formula  space group  case  theory  calculated band-gap energy [eV]
CsPbI$_{3}$  Cmcm  -  HSE06 hybrid DFT  3.1
Li2Tl2STe2Se  C2  -  HSE06 hybrid DFT  1.5
SrPtCuZn  R3m  uniaxial [1-100] strain of +2.4%  HSE06 hybrid DFT  0.0
Li$_{5}$CuO$_{4}$  C2/m  -  r2SCAN-L  1.1
Ta$_{4}$Ga$_{2}$CN  P-3m1  -  HSE06 hybrid DFT  0.0
Ca$_{4}$BiSeSI  I-4m2  -  HSE06 hybrid DFT  1.8
ScInAl$_{2}$N$_{4}$  R3m  (0001) biaxial strain, ε = +0.5%  GAM  1.5
Cd5S2Se3  R-3m  -  HSE06 hybrid DFT  0.5